- gas-phase electron–RhOBr2 collision process yielding the RhBr2⁺ fragment ion, a neutral O atom and 2 free electrons: ωB97M-V//ωB97X-D3(BJ) (remark: not checked against measurements; unsure, as CCSD(T) disagrees; a ground state's spin is unsure) reaction threshold energy from thermochemistry at 0 K 12.91 eV
- gas-phase dissociative ionization e⁻ + WCl5(NHMe2) → WCl4(NHMe2)⁺ + Cl + 2 e⁻: r2SCAN-D4//ωB97X-D3(BJ) (remark: not checked against measurements) reaction threshold energy from thermochemistry at 0 K 10.15 eV
- the gas-phase ion-pair formation e⁻ + NiCl2(AsH3) → NiCl(AsH3)⁺ + Cl⁻ + e⁻: PBE0-D3(BJ)//ωB97X-D3(BJ) (remark: not checked against measurements) reaction threshold energy from thermochemistry at 0 K 7.66 eV
- gas-phase dissociative ionization e⁻ + VMe3 → VMe2⁺ (rearranged) + CH3 + 2 e⁻: PBE0-D3(BJ)//ωB97X-D3(BJ) (remark: not checked against measurements) reaction threshold energy from thermochemistry at 0 K 8.67 eV
- the gas-phase dissociative ionization e⁻ + InOCl → InO + Cl⁺ + 2 e⁻: B2GP-PLYP-D3(BJ)//ωB97X-D3(BJ) (remark: not checked against measurements) reaction threshold energy from thermochemistry at 0 K 16.17 eV
- dissociative attachment of a free electron to SiHFBr2 (gas phase, products SiHFBr⁻ and Br): CCSD(T)//ωB97X-D3(BJ) (remark: not checked against measurements) reaction threshold energy from thermochemistry at 0 K 1.83 eV
- reaction NiBr(NH2)(g) + e⁻ → NiBr⁺(g) + NH2⁻(g) + e⁻: r2SCAN-D4//ωB97X-D3(BJ) (remark: not checked against measurements; a ground state's spin is unsure) reaction threshold energy from thermochemistry at 0 K 11.38 eV
- the gas-phase ion-pair formation e⁻ + HfCl3(OH) → HfCl3⁺ + OH⁻ + e⁻: ωB97M-V//ωB97X-D3(BJ) (remark: not checked against measurements) reaction threshold energy from thermochemistry at 0 K 11.86 eV
- gas-phase dissociative ionization e⁻ + SnHMe → SnH + CH3⁺ + 2 e⁻: PBE0-D3(BJ)//ωB97X-D3(BJ) (remark: not checked against measurements) reaction threshold energy from thermochemistry at 0 K 12.25 eV
- loss of O⁻ from OsO4 on gas-phase electron attachment to leave neutral OsO3: ωB97M-V//ωB97X-D3(BJ) (remark: not checked against measurements; unsure, as CCSD(T) disagrees) reaction threshold energy from thermochemistry at 0 K 2.60 eV
- gas-phase dissociative ionization e⁻ + C4F10 → n-C3F7 + CF3⁺ + 2 e⁻, parent molecule: decafluorobutane: B2GP-PLYP-D3(BJ)//ωB97X-D3(BJ) (remark: this method's mean absolute error is over its lab check's limit) reaction threshold energy from thermochemistry at 0 K 12.79 eV
- gas-phase EI fragmentation pathway SnCl4(OH2) + e⁻ → SnCl3(OH2) + Cl⁺ + 2e⁻: PBE0-D3(BJ)//ωB97X-D3(BJ) (remark: not checked against measurements) reaction threshold energy from thermochemistry at 0 K 16.34 eV